We ran optB86b-vdW on r²SCAN geometries on Ir solute in niobium disilicide (P6$_{2}$22, hexagonal) (chemical-potential range limited by precipitation of the pure elements or by vacancies forming spontaneously, without other compounds as competing phases) (remark: not checked against measurements) and found that its equilibrium activation energy of diffusion as an interstitial, from its most stable site (Nb-rich) is 3.51 eV and its equilibrium activation energy of diffusion as an interstitial, from its most stable site (Si-rich) is 4.39 eV.